DFT results

## (001) Y5SiTe4 surface (space group I4/m)
r²SCAN+rVV10 results
specific surface energy: 0.63 J/m^2

## (213) AgCuZnSnTe4 surface (space group I-4)
r²SCAN+rVV10 results
remark: may be polar
specific surface energy: 0.50 J/m^2

## (10-10) Hf5CuSb3 surface (space group P63/mcm)
DFT (r2SCAN) results
specific surface energy: 1.21 J/m^2

## (0001) Sc2CoCuSn2 surface (space group P3m1)
r²SCAN+rVV10 results
specific surface energy: 1.55 J/m^2

## Sr6CdHf(BO3)6 (space group R-3), (01-12) surface
DFT (r2SCAN) results
specific surface energy: 1.02 J/m^2

## (111) Sr2Sn surface (space group Pnma)
DFT (r2SCAN) results
specific surface energy: 0.60 J/m^2

## (210) MgNiP surface (space group Pnma), no spin
DFT (r2SCAN) results
specific surface energy: 0.96 J/m^2

## (021) Ca2LaRh surface (space group Pnma)
DFT (r2SCAN) results
specific surface energy: 0.65 J/m^2

## (061) MAB phase manganese aluminum boride surface (space group Cmmm)
DFT (r2SCAN) results
specific surface energy: 1.95 J/m^2

## Ag2MgSiS4 (space group Pc), (110) surface
r²SCAN+rVV10 results
remark: perhaps lowered by a distortion
specific surface energy: 0.49 J/m^2

## (01-14) Bi2In2Se5 surface (space group P-3m1)
r²SCAN+rVV10 results
specific surface energy: 0.49 J/m^2

## (201) HfBeBi surface (space group P4/nmm)
r²SCAN+rVV10 results
remark: perhaps lowered by a distortion
specific surface energy: 0.28 J/m^2

## (116) Fe7Ge surface (space group I4/mmm)
DFT (r2SCAN) results
specific surface energy: 2.18 J/m^2

## (100) half-Heusler HoPtSb surface
r²SCAN+rVV10 results
remark: may be polar
specific surface energy: 1.56 J/m^2

## (101) ZrCoSi surface (space group Pnma)
DFT (r2SCAN) results
specific surface energy: 1.95 J/m^2

## (111) CsCl-type LiAg surface (space group Pm-3m)
DFT (r2SCAN) results
specific surface energy: 0.78 J/m^2

## (01-12) SrAu8Bi3 surface (space group R3m)
r²SCAN+rVV10 results
specific surface energy: 0.99 J/m^2

## ZrPdSb (space group Pnma), (210) surface
DFT (r2SCAN) results
specific surface energy: 1.02 J/m^2

## (111) ScIr3B surface (space group Pm-3m)
DFT (r2SCAN) results
specific surface energy: 2.15 J/m^2

## (112) Cu2BeSiTe4 surface (space group I-42m)
r²SCAN+rVV10 results
remark: may be polar
specific surface energy: 0.59 J/m^2

## Hg2Zn2TeSe3 (space group C2), (101) surface
r²SCAN+rVV10 results
specific surface energy: 0.38 J/m^2

## (100) ordered Ta0.5Nb0.5 surface (space group Pm-3m)
DFT (r2SCAN) results
specific surface energy: 2.55 J/m^2

## Cs2AgSbBr6 double perovskite (space group Fm-3m), (331) surface
r²SCAN+rVV10 results
specific surface energy: 0.28 J/m^2

## Eu2SiO4 (europium orthosilicate) (space group P21/c), (100) slab
DFT (r2SCAN) results
specific surface energy: 0.87 J/m^2

## (10-1) SiPN3 surface (space group P21)
DFT (r2SCAN) results
specific surface energy: 1.40 J/m^2

## Sr2PdGa3 (space group P-6m2), (0001) surface
DFT (r2SCAN) results
specific surface energy: 0.93 J/m^2

## (0001) In2BP3O12 surface (space group P63/m)
DFT (r2SCAN) results
specific surface energy: 0.83 J/m^2

## (0001) Li2SrAg2Sb2 surface (space group R-3m)
DFT (r2SCAN) results
specific surface energy: 0.38 J/m^2

## (101) Fe5IrSi2 surface (space group P-4m2)
DFT (r2SCAN) results
specific surface energy: 2.17 J/m^2

## chalcopyrite ZnGeP2 (space group I-42d), (101) surface
DFT (r2SCAN) results
specific surface energy: 0.94 J/m^2

## (001) Zr2Se3 surface (space group C2/m)
r²SCAN+rVV10 results
specific surface energy: 0.74 J/m^2

## Cu2SiSe3 (space group P31), (10-12) surface
r²SCAN+D4 results
remark: may be polar
specific surface energy: 0.55 J/m^2